DFT results

Q: What does PET-OMAD-S (machine-learned potential) give for CaAg3Ga2 [Cmmm]?
A: The atomic volume is 19 Å3/atom.

Q: What does DD-RSH-CAM give for Ga2Al2S2TeSe3 [P1]?
A: The calculated electronic band gap is 3.4 eV.